Task: estimate the GGA-PBEsol result for the band of the Si-O stretch of OH bonded to Si (the higher in wavenumber of 2 such; one mode per cell) at the reacting site after the step O-H* + Hf(MeCp)2Me(OMe) → O-Hf(MeCp)Me(OMe)* + MeCpH on α-cristobalite SiO2(101) with 4.9 single silanols per nm² (1.6 nm² cell) (remark: not checked against measurements; the product may have lower forms; rough, from few k-points).
Answer: infrared intensity (per cell, summed over both in-plane directions) 140 km/mol